{"formula": "monoclinic C4H10CdCl4F6N2", "sg": "No. 15", "xc": "r2SCAN+rVV10", "frequency of the highest phonon mode [cm⁻¹]": 3217, "frequency of the highest longitudinal optical (LO) mode at the Γ point [cm⁻¹]": 3217, "centroid of the phonon DOS [cm⁻¹]": 940, "Debye temperature from the first moment of the phonon density of states [K]": 1804, "width of the largest phonon bandgap [cm⁻¹]": 1408, "zero-point vibrational energy [meV per atom]": 174.9}
{"formula": "monoclinic Lu5Ru2O12", "sg": "No. 12", "xc": "r2SCAN meta-GGA", "frequency of the highest phonon mode [cm⁻¹]": 834, "centroid of the phonon DOS [cm⁻¹]": 342, "Debye temperature from the first moment of the phonon density of states [K]": 656, "width of the largest phonon bandgap [cm⁻¹]": 19, "zero-point vibrational energy [meV per atom]": 63.6, "c_v at 298 K [J g⁻¹ K⁻¹]": 0.291}
{"formula": "orthorhombic Ba3Al2Ge2", "sg": "No. 71", "xc": "r2SCAN meta-GGA", "frequency of the highest phonon mode [cm⁻¹]": 360, "centroid of the phonon DOS [cm⁻¹]": 131, "Debye temperature from the first moment of the phonon density of states [K]": 251, "width of the largest phonon bandgap [cm⁻¹]": 60, "zero-point vibrational energy [meV per atom]": 24.3, "c_v at 298 K [J g⁻¹ K⁻¹]": 0.273}
{"formula": "orthorhombic KCuS", "sg": "No. 62", "xc": "r2SCAN+rVV10", "frequency of the highest phonon mode [cm⁻¹]": 432, "frequency of the highest longitudinal optical (LO) mode at the Γ point [cm⁻¹]": 432, "centroid of the phonon DOS [cm⁻¹]": 163, "Debye temperature from the first moment of the phonon density of states [K]": 313, "width of the largest phonon bandgap [cm⁻¹]": 67, "zero-point vibrational energy [meV per atom]": 30.4}
{"formula": "alpha-dirubidium telluride", "xc": "r2SCAN+rVV10", "frequency of the highest phonon mode [cm⁻¹]": 126, "frequency of the highest longitudinal optical (LO) mode at the Γ point [cm⁻¹]": 126, "centroid of the phonon DOS [cm⁻¹]": 66, "Debye temperature from the first moment of the phonon density of states [K]": 127, "width of the largest phonon bandgap [cm⁻¹]": 0, "zero-point vibrational energy [meV per atom]": 12.3}
{"formula": "rhombohedral CaPt(BO3)2", "sg": "No. 148", "xc": "r2SCAN meta-GGA", "frequency of the highest phonon mode [cm⁻¹]": 1361, "frequency of the highest longitudinal optical (LO) mode at the Γ point [cm⁻¹]": 1361, "centroid of the phonon DOS [cm⁻¹]": 542, "Debye temperature from the first moment of the phonon density of states [K]": 1040, "width of the largest phonon bandgap [cm⁻¹]": 254, "zero-point vibrational energy [meV per atom]": 100.9}
{"formula": "monoclinic CaLa2HfO6", "sg": "No. 14", "xc": "r2SCAN meta-GGA", "frequency of the highest phonon mode [cm⁻¹]": 675, "centroid of the phonon DOS [cm⁻¹]": 291, "Debye temperature from the first moment of the phonon density of states [K]": 559, "width of the largest phonon bandgap [cm⁻¹]": 42, "zero-point vibrational energy [meV per atom]": 54.2, "c_v at 298 K [J g⁻¹ K⁻¹]": 0.348}
{"formula": "monoclinic BaAgScS3", "sg": "No. 11", "xc": "r2SCAN meta-GGA", "frequency of the highest phonon mode [cm⁻¹]": 349, "frequency of the highest longitudinal optical (LO) mode at the Γ point [cm⁻¹]": 349, "centroid of the phonon DOS [cm⁻¹]": 170, "Debye temperature from the first moment of the phonon density of states [K]": 326, "width of the largest phonon bandgap [cm⁻¹]": 0, "zero-point vibrational energy [meV per atom]": 31.6}
{"formula": "tetragonal BiCoSbO6", "sg": "No. 102", "xc": "r2SCAN+U", "remark": "may be too low, without LO-TO splitting", "frequency of the highest phonon mode [cm⁻¹]": 730}
{"formula": "monoclinic AgPdP2O7", "sg": "No. 5", "xc": "r2SCAN meta-GGA", "remark": "has imaginary modes; may be too low, without LO-TO splitting", "frequency of the highest phonon mode [cm⁻¹]": 1120}
{"formula": "hexagonal RbMgCl3 (rubidium magnesium trichloride)", "sg": "No. 194", "xc": "r2SCAN+rVV10", "frequency of the highest phonon mode [cm⁻¹]": 375, "centroid of the phonon DOS [cm⁻¹]": 155, "Debye temperature from the first moment of the phonon density of states [K]": 297, "width of the largest phonon bandgap [cm⁻¹]": 13, "zero-point vibrational energy [meV per atom]": 28.8, "c_v at 298 K [J g⁻¹ K⁻¹]": 0.543}
{"formula": "CsMnS3", "sg": "P-1", "xc": "r2SCAN+rVV10", "remark": "may be too low, without LO-TO splitting", "frequency of the highest phonon mode [cm⁻¹]": 457}
{"formula": "Mg2SnSiAs4", "sg": "I-4", "xc": "r2SCAN+rVV10", "frequency of the highest phonon mode [cm⁻¹]": 401, "frequency of the highest longitudinal optical (LO) mode at the Γ point [cm⁻¹]": 397, "centroid of the phonon DOS [cm⁻¹]": 202, "Debye temperature from the first moment of the phonon density of states [K]": 387, "width of the largest phonon bandgap [cm⁻¹]": 56, "zero-point vibrational energy [meV per atom]": 37.6}
{"formula": "monoclinic Zn3Se2S", "sg": "No. 9", "xc": "r2SCAN meta-GGA", "frequency of the highest phonon mode [cm⁻¹]": 323, "frequency of the highest longitudinal optical (LO) mode at the Γ point [cm⁻¹]": 323, "centroid of the phonon DOS [cm⁻¹]": 173, "Debye temperature from the first moment of the phonon density of states [K]": 333, "width of the largest phonon bandgap [cm⁻¹]": 45, "zero-point vibrational energy [meV per atom]": 32.3}
{"formula": "tetragonal MgP2", "sg": "No. 96", "xc": "r2SCAN meta-GGA", "frequency of the highest phonon mode [cm⁻¹]": 471, "frequency of the highest longitudinal optical (LO) mode at the Γ point [cm⁻¹]": 466, "centroid of the phonon DOS [cm⁻¹]": 272, "Debye temperature from the first moment of the phonon density of states [K]": 522, "width of the largest phonon bandgap [cm⁻¹]": 43, "zero-point vibrational energy [meV per atom]": 50.6}
{"formula": "tetragonal SrLa2Se4", "sg": "No. 122", "xc": "r2SCAN+rVV10", "frequency of the highest phonon mode [cm⁻¹]": 210, "frequency of the highest longitudinal optical (LO) mode at the Γ point [cm⁻¹]": 210, "centroid of the phonon DOS [cm⁻¹]": 122, "Debye temperature from the first moment of the phonon density of states [K]": 233, "width of the largest phonon bandgap [cm⁻¹]": 0, "zero-point vibrational energy [meV per atom]": 22.6}